AlHf2C [R-3m] | SCAN+rVV10 | ΔH_f -0.8 eV atom⁻¹
L12 Ni3Pt | LDA | ΔH_f -0.1 eV atom⁻¹
Mo2Ti2CN [Imm2] | optB88-vdW | ΔH_f -0.8 eV atom⁻¹
NaCsSe [P42/mmc] | PET-OMat-S (machine-learned potential) | ΔH_f -0.9 eV atom⁻¹
AlNb4SiC2 [P-6m2] | HSE06 (remark: doubtful: it includes the strain energy of another functional's geometry) | ΔH_f -0.7 eV atom⁻¹
Ir2Si [P-62m] | optB86b-vdW (remark: doubtful: it includes the strain energy of another functional's geometry) | ΔH_f -0.3 eV atom⁻¹
TaSi [Pnma] | r²SCAN+rVV10 (remark: doubtful: it includes the strain energy of another functional's geometry) | ΔH_f -0.4 eV atom⁻¹
KLaTi2O6 [P4/mmm] | SevenNet-0 (machine-learned potential) | ΔH_f -3.1 eV atom⁻¹
RhZr3Hf2 [R-3m] | HSE06 (remark: doubtful: it includes the strain energy of another functional's geometry) | ΔH_f -0.2 eV atom⁻¹
W2GeC [P63/mmc] | vdW-DF2 | ΔH_f 0.3 eV atom⁻¹
AlGa2In3Sb6 [P3m1] | r²SCAN+SOC (remark: doubtful: it includes the strain energy of another functional's geometry) | ΔH_f -0.2 eV atom⁻¹
Co3CuAl2 [P4mm] | AM05 | ΔH_f -0.2 eV atom⁻¹
Ge3Si [P-6m2] | WC (remark: doubtful: it includes the strain energy of another functional's geometry) | ΔH_f 0.0 eV atom⁻¹
Zr2NiIn [P4/mmm] | HSE06 | ΔH_f -0.3 eV atom⁻¹
RbK3I4Br2Cl2 [P1] | PET-MAD-S 1.6 (machine-learned potential) | ΔH_f -1.5 eV atom⁻¹
GaGe2Sb [I-42d] | r²SCAN+SOC (remark: doubtful: it includes the strain energy of another functional's geometry) | ΔH_f 0.0 eV atom⁻¹
MoW3S7O [Pm] | HSE06+D3(BJ) | ΔH_f -1.1 eV atom⁻¹
Hf2H4Se3S [Cm] | r²SCAN+D3(BJ) | ΔH_f -1.0 eV atom⁻¹
WSnBaO6 [P312] | r²SCAN+D3(BJ)-ATM | ΔH_f -2.5 eV atom⁻¹
IrCsO2 [R-3m] | r2SCAN | ΔH_f -0.9 eV atom⁻¹
CaCu2GeSe4 [I-42m] | HSE06 | ΔH_f -0.8 eV atom⁻¹
Sc2LaBiO6 [Cc] | PBEsol | ΔH_f -3.0 eV atom⁻¹
Nb2Mo4IrGa [Pm] | PET-OMAD-S (machine-learned potential) | ΔH_f -0.2 eV atom⁻¹
RhTiSi [P63/mmc] | r²SCAN+D3(BJ) | ΔH_f -0.9 eV atom⁻¹